Calculated properties

crystal	case	method	remark	result
unsupported 6-cation-layer (001) slab cleaved from ferroelectric o-Hf0.5Zr0.5O2 (Pca21)	polar axis c, Hf and Zr in alternate planes, with 2 × (F⁻ added on the positive face and O replaced by F on the negative face) per 26 Å² cell, faces named by its polarization as cut	HSE06 on r2SCAN+rVV10 geometries	not checked against measurements; the film left that phase as it relaxed, and what it became depends on the search; rough, as the bare film leaves this phase	formation energy per surface charge pair from the bare film and HF, with H2O as byproduct (negative values are favorable) -2.825 eV
5-cation-layer unsupported (011) slab of polar Pmn2_1 HfO2	indexed on a 3.4 × 5.1 × 3.8 Å cell, with 1 × (OH⁻ added on the positive face and H⁺ added on the negative face) per 43 Å² cell, faces named by its polarization as cut	r2SCAN on r2SCAN+rVV10 geometries	not checked against measurements; the film left that phase as it relaxed, and what it became depends on the search; rough, as the bare film leaves this phase	E(products) − E(reactants) per pair of charges put on the faces when the bare slab takes up H2O 0.005 eV